First-principles data

Within r²SCAN, La5AgS8 (space group No. 82) (remark: the crystal is unstable) is found to have an energy to release solid elemental sulfur of -0.17 eV per S atom. D03 FeCo3 was studied in r²SCAN, where its K0 equals 204 GPa.